Calculated properties

According to r2SCAN+rVV10, rhombohedral TaHPo₂ (R3m, no. 160) has an average Bader volume of Ta of 14.7 Å³, an average Bader volume of H of 5.6 Å³ and an average Bader volume of Po of 34.0 Å³.

At the r2SCAN+U level, monoclinic copper(II) tantalate (C2/m, no. 12) shows an average Bader volume of Cu of 10.0 Å³, an average Bader volume of Ta of 9.5 Å³ and an average Bader volume of O of 13.2 Å³.

According to r²SCAN, RaPaO2N (P4/mmm) has an average Bader volume of Ra of 27.2 Å³, an average Bader volume of Pa of 15.8 Å³, an average Bader volume of O of 14.6 Å³ and an average Bader volume of N of 16.3 Å³.

According to r²SCAN, trigonal Ba₂H₃Br (P-3m1, no. 164) has an average Bader volume of Ba of 26.9 Å³, an average Bader volume of H of 12.5 Å³ and an average Bader volume of Br of 40.1 Å³.